DFT results

| crystal | case | theory | remark | shortest nonbonded Si···O distance between adsorbate Si and surface O [Å] | maximum adsorption-induced Si–H bond length change [Å] | maximum adsorption-induced Si–Si bond length change [Å] |
|---|---|---|---|---|---|---|
| Si2H6 adsorbed on Ge(100)-(2×1), with one OH and one H on each dimer, and every OH on the same side of the row | coverage 0.78 per nm², intact | r2SCAN+rVV10 | at best metastable, as a reacted form is lower in r2SCAN+rVV10 | 2.83 | 0.014 | 0.003 |